Q: What does r2SCAN give for Co$_5$Ni(0001) surface (P-62m) (top layer 3 Co, then Co$_2$Ni)?
A: The work function is 4.97 eV.

Q: What does r2SCAN give for FeSnRuO$_6$(001) surface (P4$_2$nm) (top layer a half layer of FeO$_2$, then RuO$_2$)?
A: The work function is 5.10 eV.

Q: What does r2SCAN give for the (0001) surface of La5Sn3 (P63/mcm) (ending in half a plane of La over La3Sn3)?
A: The work function is 2.60 eV.

Q: What does r2SCAN give for Sc$_3$CS$_2$(001) surface (Immm) (top layer S, then Sc)?
A: The work function is 3.12 eV.

Q: What does r²SCAN+rVV10 give for Cu$_2$SnTe$_3$(011) surface (Imm2) (top layer a half layer of Cu, then Te)?
A: The work function is 4.34 eV.

Q: What does r2SCAN give for Sr$_4$Ti$_4$O$_{11}$(011) surface (Amm2) (top layer a half layer of O, then a half layer of O and Sr$_2$Ti$_2$O$_2$)?
A: The work function is 3.31 eV.

Q: What does r2SCAN give for Nb$_9$PdAs$_7$(11-20) surface (P-6) (top layer Nb, then 2 As (out of 3 As), Nb, 2 Nb and As)?
A: The work function is 4.32 eV.

Task: estimate the r2SCAN result for NiIr(001) surface (I4$_1$/amd) (top layer NiIr, then NiIr).
Answer: work function 5.38 eV

Task: estimate the r2SCAN result for the (101) surface of PrCuSb2 (P4/nmm) (ending in Sb over CuSb).
Answer: work function 4.36 eV

Q: What does r2SCAN give for the (001) surface of Sc3PN (Cmcm) (ending in ScP over Sc)?
A: The work function is 2.97 eV.

Q: What does r2SCAN give for Zr$_4$O(0001) surface (R-3) (top layer 3 Zr, then O, 3 Zr and O)?
A: The work function is 4.27 eV.

Q: What does r2SCAN give for Mg$_4$PdAu$_3$(0001) surface (R-3m) (top layer Au, then Mg, Au and Mg)?
A: The work function is 4.22 eV.

Task: estimate the r2SCAN result for Th$_6$Mg$_{23}$(100) surface (Fm-3m) (top layer 4 Mg, then 4 Mg and Th).
Answer: work function 3.46 eV

Q: What does r2SCAN give for Mg$_4$Ag$_2$In$_5$(10-1) surface (P2/m) (top layer In, then Mg)?
A: The work function is 3.77 eV.

Task: estimate the r2SCAN result for ZrMoP(11-20) surface (P-62m) (top layer a half layer of Mo, then Mo).
Answer: work function 4.06 eV

Task: estimate the r2SCAN result for DyCuSi(10-10) surface (P6$_3$/mmc) (top layer a half layer of Dy, then CuSi).
Answer: work function 2.27 eV